Calculated properties

- V4GaGe (P4/mmm, No. 123): DFT (r2SCAN) D(E) averaged from about 0.2 eV below to about 0.2 eV above EF 0.713 states/eV per atom
- Nb3Ta2Mo2 (R-3m, No. 166), constrained to the Nb3Ru2Mo2 lattice: r2SCAN+SOC D(E) averaged from about 0.2 eV below to about 0.2 eV above EF 0.845 states/eV per atom
- NbC (P-6m2), -0.8% uniaxial strain along [0001]: hybrid DFT (HSE06) D(E) averaged from about 0.2 eV below to about 0.2 eV above EF 0.594 states/eV per atom
- Mn2CuCd (F-43m, No. 216), constrained to the Mn2CuIn lattice: DFT (LDA) D(E) averaged from about 0.2 eV below to about 0.2 eV above EF 0.956 states/eV per atom, average vF 2.509 10⁵ m/s, spin polarisation of the electronic states near the Fermi level 0.98 %, maximum spin magnetic moment on a single atom 3.101 μ_B
- CuCrTe2 (R-3m, No. 166), at p = 2 GPa: DFT (r2SCAN) D(E) averaged from about 0.2 eV below to about 0.2 eV above EF 0.107 states/eV per atom, spin polarisation of the electronic states near the Fermi level 88.24 %, maximum spin magnetic moment on a single atom 3.213 μ_B
- Cu3AgIn5 (I-4m2, No. 119), shear strain of +1.5% between the [001] and [100] directions: DFT (PBEsol) D(E) averaged from about 0.2 eV below to about 0.2 eV above EF 0.315 states/eV per atom, energy difference ΔE with respect to the unstrained lattice 0.371 meV per atom, shear stress 0.390 GPa
- La3Zn2Hg4 (C2/m): DFT (PBEsol) D(E) averaged from about 0.2 eV below to about 0.2 eV above EF 0.742 states/eV per atom
- Au3Mg4 (I4/mmm, No. 139), +1.2% equibiaxial strain in (110): hybrid DFT (HSE06) D(E) averaged from about 0.2 eV below to about 0.2 eV above EF 0.272 states/eV per atom, energy difference ΔE with respect to the unstrained lattice 2.550 meV per atom, mean in-plane stress σ∥ (positive = tensile) 1.663 GPa
- NbTa4PtAl2 (Pm, No. 6), constrained to the NbMo4PtAl2 lattice: HSEsol+SOC D(E) averaged from about 0.2 eV below to about 0.2 eV above EF 0.339 states/eV per atom
- rutile MoO2, +0.75% equibiaxial strain in (110): TM D(E) averaged from about 0.2 eV below to about 0.2 eV above EF 0.227 states/eV per atom, spin polarisation of the electronic states near the Fermi level 92.79 %, maximum spin magnetic moment on a single atom 1.823 μ_B
- IrPd5 (C2/m): DFT (PBEsol) (remark: doubtful) D(E) averaged from about 0.2 eV below to about 0.2 eV above EF 1.730 states/eV per atom
- Cu5In2Sn (I4/mmm, No. 139), constrained to the Ag5In2Sn lattice: DFT (PBEsol) (remark: doubtful) D(E) averaged from about 0.2 eV below to about 0.2 eV above EF 0.367 states/eV per atom